r²SCAN+U run on Fe2(PO4)Cl (space group I41/a) finished: crystal density = 3.75 g/cm^3
r²SCANh run on SnAl2ZnN4 (space group I-4, no. 82) finished: formation energy = -0.86 eV/atom
HSE run on LuCa2TlO5 (space group C2/m, no. 12) finished: calculated min. direct gap = 2.91 eV
GGA-PBE run on GaPd2 (space group P-62m, no. 189) finished: bulk modulus = 145 GPa
GGA-PBE run on RbSbCl6 (space group R-3) finished: formation energy = -1.09 eV/atom
r²SCAN+U run on Mn3O5 (space group P-1, no. 2) finished: crystal density = 4.75 g/cm^3
r²SCAN+rVV10 run on trigonal magnesium antimonide finished: crystal density = 4.05 g/cm^3, energy relative to the most stable decomposition products = 7 meV/atom, cohesive energy per atom = 2.69 eV/atom [observed: density = 4.09 g/cm³]
r²SCAN+U run on MnBeSiO4 (space group P21, no. 4) finished: volume = 10.8 Å³ per atom
r²SCAN run on ScAuCd2Te4 (space group P-3m1, no. 164) finished: crystal density = 5.85 g/cm^3, cohesive energy per atom = 3.02 eV/atom
GGA-PBE run on Re2EuB6 (space group Cmmm, no. 65) finished: bulk modulus = 229 GPa
r²SCAN run on Ga2PdCa (space group Cmcm, no. 63) finished: volume = 18.9 Å³ per atom
r²SCAN run on NiTa2B2H (space group P4/mbm, no. 127) finished: crystal density = 12.91 g/cm^3, energy relative to the most stable decomposition products = 62 meV/atom, cohesive energy per atom = 6.43 eV/atom, N(EF) = 0.28 per eV per atom
r²SCAN run on PbSn2O5 (space group C2/m) finished: formation energy = -1.68 eV/atom
HSE run on TiZrSr2O6 (space group I4/m, no. 87) finished: calculated min. direct gap = 4.23 eV
r²SCAN run on SrCdGeS4 (space group Ama2) finished: volume = 24.8 Å³ per atom
r²SCAN+U run on FeMnSiO4 (space group P21, no. 4) finished: total magnetic moment per atom = 0.00 Bohr magnetons per atom